Formula; Space group; Case; Method; Result
PtRu; No. 123; -; PBEsol+DMFT; "maximum dynamically screened moment of a d shell in the paramagnetic state 0.247 μB; highest instantaneous on-site magnetic moment of the d electrons 1.620 μB; quasi-particle mass in units of the bare band mass 1.201"
AlRh₃; No. 127; at the lattice parameters of Pd₃Al; PBEsol+DMFT; "maximum dynamically screened moment of a d shell in the paramagnetic state 0.102 μB; highest instantaneous on-site magnetic moment of the d electrons 1.259 μB; quasi-particle mass in units of the bare band mass 1.195"
CrSn₄; No. 229; at the lattice parameters of CrAl₄; PBEsol+DMFT; "maximum dynamically screened moment of a d shell in the paramagnetic state 1.015 μB; highest instantaneous on-site magnetic moment of the d electrons 2.045 μB; quasi-particle mass in units of the bare band mass 2.101"
C54 Ge₂Ti; -; -; PBEsol+DMFT; "maximum dynamically screened moment of a d shell in the paramagnetic state 0.073 μB; highest instantaneous on-site magnetic moment of the d electrons 1.638 μB; quasi-particle mass in units of the bare band mass 1.115"
half-Heusler NiSbSc; No. 216; -; PBEsol+DMFT; "maximum dynamically screened moment of a d shell in the paramagnetic state 0.020 μB; highest instantaneous on-site magnetic moment of the d electrons 0.953 μB"
CNVW; No. 166; -; PBEsol+DMFT; "maximum dynamically screened moment of a d shell in the paramagnetic state 0.212 μB; highest instantaneous on-site magnetic moment of the d electrons 1.744 μB; quasi-particle mass in units of the bare band mass 1.220"
LiRhSiTi; No. 216; -; PBEsol+DMFT; "maximum dynamically screened moment of a d shell in the paramagnetic state 0.066 μB; highest instantaneous on-site magnetic moment of the d electrons 1.607 μB"
Zr2TiC3; Immm; -; PBEsol+DMFT; "maximum dynamically screened moment of a d shell in the paramagnetic state 0.000 μB; highest instantaneous on-site magnetic moment of the d electrons 1.475 μB; quasi-particle mass in units of the bare band mass 1.015"
Nb2SiGeSe2; P-4m2; -; PBEsol+DMFT; "maximum dynamically screened moment of a d shell in the paramagnetic state 0.115 μB; highest instantaneous on-site magnetic moment of the d electrons 1.710 μB; quasi-particle mass in units of the bare band mass 1.101"
Sr2K2NiO2S2; I4/mmm; on the lattice of Sr2K2NiO2Se2; PBEsol+DMFT; "maximum dynamically screened moment of a d shell in the paramagnetic state 1.887 μB; highest instantaneous on-site magnetic moment of the d electrons 1.919 μB"
Ni₂SbSn; No. 187; -; PBEsol+DMFT; "maximum dynamically screened moment of a d shell in the paramagnetic state 0.061 μB; highest instantaneous on-site magnetic moment of the d electrons 0.964 μB; quasi-particle mass in units of the bare band mass 1.232"
Lu2Ni2Al; Immm; -; PBEsol+DMFT; "maximum dynamically screened moment of a d shell in the paramagnetic state 0.047 μB; highest instantaneous on-site magnetic moment of the d electrons 1.006 μB; quasi-particle mass in units of the bare band mass 1.130"
Sc₅TiW₂Zn₄; No. 107; -; PBEsol+DMFT; "maximum dynamically screened moment of a d shell in the paramagnetic state 0.175 μB; highest instantaneous on-site magnetic moment of the d electrons 1.635 μB; quasi-particle mass in units of the bare band mass 1.020"
AuMg₂Rh; No. 225; at the lattice parameters of Mg₂AuAg; PBEsol+DMFT; "maximum dynamically screened moment of a d shell in the paramagnetic state 0.105 μB; highest instantaneous on-site magnetic moment of the d electrons 0.980 μB; quasi-particle mass in units of the bare band mass 1.123"
C₄Si₃Ti; No. 160; at 16 GPa; PBEsol+DMFT; "maximum dynamically screened moment of a d shell in the paramagnetic state 0.056 μB; highest instantaneous on-site magnetic moment of the d electrons 1.477 μB"
CrCuTe₄; No. 10; (100) plane strained biaxially by -3%; PBEsol+DMFT; "maximum dynamically screened moment of a d shell in the paramagnetic state 3.271 μB; highest instantaneous on-site magnetic moment of the d electrons 3.506 μB"